DFT (PBEsol) run on RuPtGeSi (space group Pm, #6) finished: density ρ = 11.27 g/cm³, nearest-neighbor distance averaged over all atoms = 2.429 Å, lattice parameter a = 5.692 Å, b lattice parameter = 3.204 Å, unit cell dimension c = 6.413 Å, conventional unit-cell parameter β = 90.30 °
DFT (PBEsol) run on Al6Cu2Co (space group P-3m1, #164) finished: density ρ = 4.151 g/cm³, nearest-neighbor distance averaged over all atoms = 2.428 Å, lattice parameter a = 4.008 Å, unit cell dimension c = 10.01 Å, average nearest-neighbor distance at the 8-coordinate Co site = 2.426 Å